When trigonal Ti2GeO6 [P-31m] is calculated with DFT (r2SCAN), the density is 5.00 g/cm³, the energy above competing phases is 135 meV/atom and the cohesive energy is 6.05 eV/atom.
We ran DFT (r2SCAN) on orthorhombic MnFeCo6 [Amm2] and found that its density is 8.49 g/cm³, its energy above competing phases is 10 meV/atom, its cohesive energy is 4.64 eV/atom and its states at Fermi level is 0.70 per eV per atom.
When Sr2Cu3 [Cmce] (no spin) is calculated with DFT (r2SCAN), the density is 5.38 g/cm³, the cohesive energy is 3.04 eV/atom and the states at Fermi level is 0.609 per eV per atom.
When orthorhombic MgBe2Se3 [Cmc2_1] is calculated with DFT (r2SCAN), the density is 3.89 g/cm³, the energy above competing phases is 33 meV/atom and the cohesive energy is 3.90 eV/atom.
We ran DFT (r2SCAN) on orthorhombic ZnPt3O6 [Cmmm] and found that its density is 11.04 g/cm³, its energy above competing phases is -34 meV/atom and its cohesive energy is 4.38 eV/atom.
We ran r²SCAN+rVV10 on ErBiO3 [R3c] and found that its density is 9.31 g/cm³ and its energy above competing phases is 40 meV/atom.
We ran r²SCAN+rVV10 on rhombohedral MgSnO3 [R3c] and found that its density is 5.75 g/cm³, its energy above competing phases is 0 meV/atom and its cohesive energy is 5.15 eV/atom.
We ran DFT (r2SCAN) on CaPdIn4 [Cmcm] and found that its density is 7.10 g/cm³, its energy above competing phases is 11 meV/atom, its cohesive energy is 3.16 eV/atom and its states at Fermi level is 0.32 per eV per atom.
When rhombohedral Gd3Y5O12 [R-3] is calculated with DFT (r2SCAN), the density is 6.04 g/cm³, the energy above competing phases is 1 meV/atom and the cohesive energy is 7.15 eV/atom.
When monoclinic CuGa15Si16O48 [Cm] is calculated with DFT (r2SCAN), the density is 4.23 g/cm³ and the cohesive energy is 5.63 eV/atom.
We ran rev-vdW-DF2 on tetragonal AcSnO [P4/nmm] and found that its density is 7.93 g/cm³, its energy above competing phases is -50 meV/atom and its states at Fermi level is 0.23 per eV per atom.
We ran DFT (r2SCAN) on tetragonal Ni4Pt4Ga [I4/mmm] and found that its density is 15.30 g/cm³, its energy above competing phases is 13 meV/atom, its cohesive energy is 5.17 eV/atom and its states at Fermi level is 0.69 per eV per atom.